| compound | system | method | remark | result |
|---|---|---|---|---|
| S adsorbed on Ru(0001) | S at 1.7 at./nm², strongest binding site | rev-vdW-DF2 | this method missed its lab check on pure metals | formation energy of adsorbed S from H2S(g) with H2(g) as by-product (negative means exothermic) -2.67 eV |
| the Si vacancy on Si/Zr-terminated C49 ZrSi2(001) | ideal cut | PBEsol | not checked against measurements; this ideal face wouldn't be stable in equilibrium | E_f,eff (300 °C, stoichiometric bulk reference) 0.97 eV |
| Y-Nb co-doped m-ZrO2 (P21/c), 12.5 cat% Y and 12.5 cat% Nb | zero stress, one Zr24Y4Nb4O64 special quasirandom structure (SQS) | r2SCAN+rVV10 | - | mass density 5.812 g/cc; effective infrared-active mode frequency 334 cm-1 |
| IrH(CO)4 + SiH4 → Ir(SiH3)(CO)4 + H2 (silylation, gas phase) | - | ωB97X-D3(BJ) | - | entropy of activation at 298 K and 1 bar (singlet pathway, from separated reactants) -141.4 J/(mol K); zero-point energy correction to the activation enthalpy from separated reactants (singlet pathway) -4.6 kJ/mol |